Computed values

## PmMn2Ge2 [I4/mmm]
r2SCAN meta-GGA results
V/N: 19 Å3/atom